compound  symmetry  case  theory  result
(11-20) HfCo2P2 surface  P-3m1  12.7 Å slab  DFT (PBEsol)  DOS within ~0.2 eV of EF 0.832 states/eV per atom
WTi3O8  Immm  -  DFT-LDA  magnetic moment per atom 0.00 μ_B/atom